| Crystal | Space group | Functional | Computed electronic band gap [eV] |
|---|---|---|---|
| Nb5Mo4Al | P4/mmm | hybrid DFT (HSE06) | 0.00 |